| Crystal | Space group | Case | Theory | Highest local vibrational mode (LVM) frequency with only this atom allowed to move [1/cm] | Einstein-oscillator wavenumber ν̃_E for one atom vibrating along its second-stiffest axis in an otherwise rigid lattice [1/cm] | ν̃_E (softest axis, all other atoms fixed) [1/cm] |
|---|---|---|---|---|---|---|
| α-quartz SiO2 | P3221 | interstitial N, charge 0, C1 symmetry, atom: the defect's N, with 1 O and 2 Si as neighbours | DFT (r2SCAN) | 986 | 935 | 360 |
| diamond cubic Si | Fd-3m | B on Si's site next to Sn on Si's site, charge -1, C3v symmetry, atom: the defect's B, with 3 Si and 1 Sn as neighbours | DFT (r2SCAN) | 594 | 593 | 535 |